e + SiF2(NiPr2) → NiPr2 + SiF2+ + 2e (dissociative ionization, gas phase) by r2SCAN-D4//ωB97X-D3(BJ) (remark: not checked against measurements) -> 0 K thermochemical threshold energy 12.55 eV